Simulation summary

1. copper (Cu) (Fm-3m, no. 225), pair of substitutional tantalum atoms on the Cu sublattice, periodic simulation cell of 108 sites: RPBE on rescaled r2SCAN geometries (remark: the same calculation in r2SCAN missed its lab check on indium's pairs in Cu and Ag; the interaction reaches far, so further shells and periodic images may matter) binding energy Eb in the most energetically favorable arrangement identified (positive values indicate attraction) 0.301 eV